Calculated properties

compound; symmetry; system; method; result; expt.
(1 1 1) copper surface; -; thickness t = 6.3 Å; DFT-PBE; surface energy 1.38 J/m2; Cu (Fm-3m): mean surface energy 1.725 J/m² (crystal-vapor)
NiPt₃Si₄; P2₁/m; -; MACE-MPA-0 (machine-learned potential); volume 14.5 Å³/atom; -
(1 1 1) thallium hexachlorostannate surface; Fm-3m; thickness t = 5.9 Å; RPBE; ionization energy 7.31 eV; -
Al₃GaIn₂P₆; Cm; -; DFT-PBEsol; energy of formation -0.41 eV/atom; -